1. InTe, sheet, two layers, parallel, Te over a hollow: LDA (remark: doubtful) electron affinity (EA) 4.02 eV
2. AlCNi3 (Pm-3m, cubic): MACE-MPA-0 (machine-learned potential) heat of formation -0.20 eV atom⁻¹
3. ZrC (P63mc, hexagonal): GGA-PBE crystallographic density D_x 5.594 g/cc, mean NN distance 2.224 Å, a 3.850 Å, unit-cell edge length c 9.548 Å, avg. distance from Zr to its 4 NNs 2.234 Å; vs experiment: ZrC (Fm-3m): density 6.7 g/cm³ (ceramic, bulk density)
4. WSeTe, 2D sheet: vdW-DF (remark: doubtful) electron affinity (EA) 4.08 eV
5. CdF2, 2D sheet: HSE computed lowest direct band-gap energy E_dir 5.895 eV
6. ordered In0.5Ga0.5Te, 2D sheet, two layers, parallel, Te over Ga: PBEsol+D4 (remark: doubtful) electron affinity (EA) 4.05 eV
7. 2H-CuGaO2 (P63/mmc, hexagonal): GW (G0W0@PBEsol) computed VBM–CBM gap 1.88 eV; vs experiment: CuGaO2 (phase not stated): optical gap 3.6 eV (direct absorption edge, at F and L points)
8. double perovskite Ba2MnWO6 (Fm-3m, cubic): HSEsol computed VBM–CBM gap 2.14 eV
9. TiVSiGe (Pmmn), 1 + 1 superlattice: WC N(E) within ~0.4 eV of E_F 0.647 states/eV per atom
10. Hf3Zr3C2N2 (Pm), 1 + 1 superlattice: PET-OMat-S (machine-learned potential) heat of formation -1.16 eV atom⁻¹
11. ordered PtNiGe0.5Si1.5 (Pm, monoclinic): r²SCAN (remark: doubtful: it includes the strain energy of another functional's geometry) heat of formation -0.53 eV atom⁻¹
12. ScBN2 (P3m1, trigonal): PET-OMAD-S (machine-learned potential) C11 -776.4 GPa, C12 1077 GPa, C13 147.1 GPa, C33 365.3 GPa, C44 -419.2 GPa